Calculated properties

| crystal | case | functional | remark | Bader charge of the attacked In [e] | Bader charge of the leaving O [e] |
|---|---|---|---|---|---|
| In₂O₃ in the amorphous state | reaction In-O + CH3OH → In-OCH3 + H-O of one molecule with one In-O bond, at one 2.24 Å bond picked for a low transition state, with the attacked In bonded to 5 O, and the leaving O to 4 In at angles of 97°, 101° and 135° to the bond, before the molecule comes | r2SCAN+rVV10 | a learned potential made the glass | 1.89 | -1.28 |